Q: What does rev-vdW-DF2 give for the band of the bend of OH bonded to Si (mixed with the Si-O stretch of OH bonded to Si; motion of the slab's own bonds; one mode per cell) at the reacting site before the step O-H* + Hf(MeCp)2Me(OMe) → O-Hf(MeCp)Me(OMe)* + MeCpH on α-cristobalite SiO$_{2}$(101) surface with 4.9 single silanol groups per nm² (simulation cell of 1.6 nm²) (remark: such values missed their lab check in r2SCAN+rVV10)?
A: The ν̃_harm is 976 cm^-1.